Computed values

compound	case	functional	remark	result
RuCpEt(CO)2 adsorbed on α-cristobalite SiO2(101) with 2.4 OSiMe3 and 2.4 OH per nm²	adsorbed as the whole molecule, 0.61 per square nanometre	ωB97M-V//r2SCAN+rVV10	not checked against measurements; one of several forms of this termination	electronic adsorption energy ΔE_ads, exothermic negative -0.61 eV
benzene adsorbed on Si(100)-(2×1), with one OH and one H on each dimer, and every OH on the same side of the row	adsorbed as the whole molecule, 0.85 per square nanometre	r2SCAN+rVV10	not checked against measurements	electronic adsorption energy ΔE_ads, exothermic negative -0.41 eV
SiH(NMe2)3 adsorbed on amorphous Al2O3 with 7.2 F per nm²	adsorbed as the whole molecule, 0.90 per square nanometre	ωB97M-V//r2SCAN+rVV10	not checked against measurements; one small patch, and a learned potential made the glass; the surface is metastable, as it has a lower form	electronic adsorption energy ΔE_ads, exothermic negative -2.05 eV
BF3 on H-terminated Si0.5Ge0.5(100)-(2×1), with one H per dimer atom	adsorbed as the whole molecule, 0.82 per square nanometre	rev-vdW-DF2//r2SCAN+rVV10	not checked against measurements; one random arrangement of the alloy	electronic adsorption energy ΔE_ads, exothermic negative -0.18 eV
POF3 on Ru(0001)	-	RPBE//rev-vdW-DF2	the same calculation in rev-vdW-DF2 missed its lab check; some starts fell apart, so it may be short-lived	adsorbate binding energy (negative = attractive) 0.01 eV; energy of formation from H2O(g), PH3(g), HF(g) and H2(g) -1.21 eV
AlMe2(OiPr) adsorbed on hydroxylated monoclinic HfO2(-111), with 2.3 terminal OH, 2.3 bridging OH and 2.3 H2O per nm²	adsorbed as the whole molecule, 0.76 per square nanometre	RPBE-D3//r2SCAN+rVV10	not checked against measurements; counts from the monomer, though the vapour can be largely dimers	electronic adsorption energy ΔE_ads, exothermic negative -1.80 eV
TiI4 on the Si-terminated TiSi2(111) slab (Strukturbericht C54, initial Cl adatom density 10.3 per nm²)	A = 1.36 nm²	optB88-vdW//rev-vdW-DF2	the same calculation in rev-vdW-DF2 missed its lab check on clean surfaces; the surface itself rearranges; the layer rearranges into a lower form than its reference; it may split as it lands; the layer has a lower arrangement that the search missed; may include a further rebuilding of the surface	adsorbate binding energy (negative = attractive) -0.79 eV
MoCl4 on Mo(110)	-	rev-vdW-DF2	this method missed its lab check; some starts fell apart, so it may be short-lived	adsorbate binding energy (negative = attractive) -5.74 eV; formation energy relative to Mo(s), HCl(g) and H2(g) -6.21 eV